Task: estimate the DFT-HSE06 result for Ni2Pd4Pt3 [Fmm2].
Answer: average DOS within approximately ±0.4 eV of the Fermi level 0.440 states/eV per atom, spin polarization near E_F -26.56 % and largest on-site spin moment 1.413 μ_B

Q: What does DFT-HSE06 give for Mo2N4NbRu [P3m1]?
A: The average DOS within approximately ±0.4 eV of the Fermi level is 0.355 states/eV per atom.

Q: What does DFT-PBEsol give for an indium-for-scandium substitution in ScTe2 [C2/m] (1 out of 10)?
A: The average DOS within approximately ±0.4 eV of the Fermi level is 0.399 states/eV per atom.

Q: What does BLYP give for an arsenic-for-tin substitution (site 2 of 2) in AuCu5Sn2 [Amm2] (12.5% As-doped)?
A: The average DOS within approximately ±0.4 eV of the Fermi level is 0.268 states/eV per atom.